{"formula": "HfZrAg10", "sg": "I4/mmm", "xc": "SCAN+rVV10", "heat of formation [eV/atom]": 0.00}
{"formula": "GaLaNi₄", "sg": "Cmmm, orthorhombic", "xc": "DFT (PBEsol)", "heat of formation [eV/atom]": -0.45}
{"formula": "AuTa", "sg": "P4/nmm, tetragonal", "case": "superlattice, 4/4 stacking", "xc": "SCAN", "heat of formation [eV/atom]": -0.15}
{"formula": "Cu₃GeIn₂", "sg": "P6/mmm, hexagonal", "xc": "hybrid DFT (HSE06)", "heat of formation [eV/atom]": 0.05}
{"formula": "Al₃Ba₂GaTe₈", "sg": "P4̄2m, tetragonal", "xc": "hybrid DFT (HSE06)", "heat of formation [eV/atom]": -1.05}
{"formula": "AsCa₄F₂P", "sg": "Pmm2, orthorhombic", "xc": "MS0", "heat of formation [eV/atom]": -2.25}
{"formula": "S₅TeTi₃", "sg": "P31m, trigonal", "xc": "rSCAN", "remark": "doubtful: it includes the strain energy of another functional's geometry", "heat of formation [eV/atom]": -1.38}
{"formula": "Be₂Br₅ClCs₂", "sg": "Cm, monoclinic", "xc": "DFT (r2SCAN)", "heat of formation [eV/atom]": -1.73}
{"formula": "Li2CuBi", "sg": "F-43m", "xc": "DFT (PBEsol)", "heat of formation [eV/atom]": -0.31}
{"formula": "In₂S₃Sb₂Te₃", "sg": "R3̄m, rhombohedral", "xc": "r²SCAN+D3(BJ)", "heat of formation [eV/atom]": -0.42}
{"formula": "AgAuS2", "sg": "C2/m", "xc": "r²SCAN-L", "remark": "doubtful: it includes the strain energy of another functional's geometry", "heat of formation [eV/atom]": -0.12}
{"formula": "As₄In₇P₃", "sg": "R3m, rhombohedral", "xc": "DFT (r2SCAN)", "heat of formation [eV/atom]": -0.38}